Calculated properties

Ga2Li5NaZn in Cm was studied in AM05 (remark: doubtful: it includes the strain energy of another functional's geometry), where its energy of mixing from Na6ZnGa2 and Li6ZnGa2 in the C2/m structure equals 13.33 meV/atom.